CsCo3F10 (space group Pma2) was studied in PBE+U, where its total magnetic moment per atom equals 0.00 μ_B/atom. Within revPBE, Fe3C (space group Pnma) ((001) plane strained biaxially by -2.4%) is found to have a total magnetic moment per atom of 1.34 μ_B/atom. In experiments on unstrained Fe3C (cementite, Pnma), the saturation moment per atom is 1.2 μB (291 K, average per Fe atom at 18 C). FePtNi6 (space group P4/mmm) ((001) plane strained biaxially by -3%) was studied in PBEsol, where its total magnetic moment per atom equals 0.81 μ_B/atom. Within LDA, CrP (space group P63/mmc) (keeping the CrAs lattice) is found to have a total magnetic moment per atom of 1.15 μ_B/atom. Within WC, L10 NiFe (space group P4/mmm) (+3% biaxial strain in the (100) plane) is found to have a total magnetic moment per atom of 1.59 μ_B/atom. In the lab, unstrained Fe0.5Ni0.5 (alloy, Fm-3m) shows a saturation moment per atom of 1.56 μB (single crystal, 300 K, disordered, volume magnetization). CrTi6C4Si (space group P-6m2) was studied in PBEsol, where its total magnetic moment per atom equals 0.18 μ_B/atom. Within r²SCAN, SnMn3O7 (space group P21/m) is found to have a total magnetic moment per atom of 0.92 μ_B/atom. Within PBEsol, Rb2KFeF6 (space group Fm-3m) (keeping the Rb2KScF6 lattice) is found to have a total magnetic moment per atom of 0.50 μ_B/atom. MnNiP (space group P-62m) ((0001) plane strained biaxially by +1.6%) was studied in LDA, where its total magnetic moment per atom equals 0.84 μ_B/atom. Within PBEsol, Ni (space group Fm-3m) is found to have a total magnetic moment per atom of 0.65 μ_B/atom. In the lab, it shows a saturation moment per atom of 0.6 μB (fcc). Within PBE, IrCo2Ni (space group P4/mmm) (at 12 GPa) (remark: doubtful) is found to have a total magnetic moment per atom of 0.92 μ_B/atom. Within PBEsol, GdLaPd4 (space group F-43m) (+2% biaxial (001) strain at constant perpendicular cell length) is found to have a total magnetic moment per atom of 1.17 μ_B/atom. hexagonal FeTe (space group P63/mmc) (-1% uniaxial strain along [0001]) was studied in LDA, where its total magnetic moment per atom equals 0.97 μ_B/atom. Within r²SCAN, Ca4V2O9 (space group P63/m) is found to have a total magnetic moment per atom of 0.00 μ_B/atom. Within r²SCAN, TiBiFe2O6 (space group R3) is found to have a total magnetic moment per atom of 0.00 μ_B/atom. RbAgCrO3 (space group Pnma) was studied in PBE+U, where its total magnetic moment per atom equals 0.33 μ_B/atom. CdMn2ZnSe4 (space group Pm) was studied in PBE, where its total magnetic moment per atom equals 0.00 μ_B/atom. Within PBE, a sheet of VCrCl6 (+0.5% uniaxial strain in its plane, at right angles to a shortest lattice vector) is found to have a total magnetic moment per atom of 0.62 μ_B/atom. TiCo6Ge3Si3 (space group P3m1) was studied in PBEsol, where its total magnetic moment per atom equals 0.00 μ_B/atom. YMnO3 (space group R3) was studied in PBE (remark: not the ground state), where its total magnetic moment per atom equals 0.20 μ_B/atom. In the lab, YMnO3 (hexagonal, P63cm) shows a saturation moment per atom of 0.04 μB (in a saturating field, average per Mn over oxygen-deficient strained film on Al2O3 with coexisting ferromagnetic and antiferromagnetic regions, SQUID magnetometry). Hf2TiVO8 (space group C2/m) ((001) plane strained biaxially by -0.8%) was studied in PBE, where its total magnetic moment per atom equals 0.08 μ_B/atom. Within PBE, Pb2FeTaO6 (space group P4/mmm) ((100) plane strained biaxially by +2%) is found to have a total magnetic moment per atom of 0.42 μ_B/atom. BaMn3O7 (space group Pmmn) was studied in PBE+U, where its total magnetic moment per atom equals 0.00 μ_B/atom. InPNi2O6 (space group R3) was studied in PBEsol, where its total magnetic moment per atom equals 0.00 μ_B/atom.